First-principles data

1. Ca2Mn4Si4Th (Immm): r2SCAN largest atomic moment 3.73 μB, magnetisation 0.00 T, size of the spin polarisation at Fermi level 0.0 %, lead of parallel spins over the best other order -162 meV per magnetic atom
2. F3Np (P63/mmc): r2SCAN largest atomic moment 3.50 μB, magnetisation 0.87 T, lead of parallel spins over the best other order 1 meV per magnetic atom
3. Ir2MnAl (Pm-3m): r2SCAN largest atomic moment 3.90 μB, magnetisation 0.00 T, size of the spin polarisation at Fermi level 0.0 %, lead of parallel spins over the best other order -59 meV per magnetic atom
4. CrCs2Se2 (Ibam): PBE largest atomic moment 3.16 μB, magnetisation 0.00 T, lead of parallel spins over the best other order -39 meV per magnetic atom
5. Fe2O6W (I41/amd): PBE largest atomic moment 3.16 μB, magnetisation 0.00 T, size of the spin polarisation at Fermi level 0.0 %, lead of parallel spins over the best other order 0.0 meV per magnetic atom
6. alpha-FeSi2: r2SCAN+rVV10 largest atomic moment 0.18 μB, magnetisation 0.05 T, size of the spin polarisation at Fermi level 73 %, lead of parallel spins over the best other order 0.1 meV per magnetic atom
7. KP2S7V (C2): r2SCAN largest atomic moment 1.70 μB, magnetisation 0.00 T, lead of parallel spins over the best other order -3 meV per magnetic atom
8. Cl6KMoV (P1): r2SCAN+U+rVV10 largest atomic moment 2.41 μB, magnetisation 0.00 T, lead of parallel spins over the best other order -356.1 meV per magnetic atom
9. RaBaFe4O8 (P312): r2SCAN+U largest atomic moment 3.65 μB, magnetisation 0.00 T, lead of parallel spins over the best other order -349 meV per magnetic atom
10. Ba3FeO9Ru2 (P63/mmc): r2SCAN largest atomic moment 3.77 μB, magnetisation 0.00 T, size of the spin polarisation at Fermi level 0.0 %, lead of parallel spins over the best other order -15 meV per magnetic atom
11. BeCeSi2 (Cmcm): r2SCAN largest atomic moment 0.70 μB, magnetisation 0.00 T, size of the spin polarisation at Fermi level 0.0 %, lead of parallel spins over the best other order -4 meV per magnetic atom
12. SrFe2O4 (Ama2): r2SCAN+U largest atomic moment 3.67 μB, magnetisation 0.00 T, lead of parallel spins over the best other order -305 meV per magnetic atom